Calculated properties

Formula	Space group	System	Functional	Remark	Result
ordered Hf₀.₇₅Zr₀.₂₅S₁.₅Se₀.₅	P3m1	neutral vacancy on the S sublattice (VS) (site 5 of 6), 36-atom cell, chemical potentials of the pure elements	rVV10	-	E_form 4.18 eV
SrAu₈Ag₃	Cm	Li-for-Ag substitution (LiAg) (next to 4 Ag and 12 Au), doped with 16.7% lithium	DFT (r2SCAN)	-	unit-cell parameter a 9.538 Å; cell length b 5.504 Å; length of lattice vector c 9.618 Å; average of the 16 shortest interatomic distances from the doping site 3.218 Å; ΔV_atom/V_atom -0.079 %
(001) Ti₄VN₄ surface	I4/m	film thickness 8.4 Å	hybrid DFT (HSE06)	doubtful: it includes the strain energy of another functional's geometry	surface energy per unit area 1.66 J m-2
Mn₄Co₃Ni	Fmm2	-	DFT (PBEsol)	-	ΔE_f -0.05 eV per atom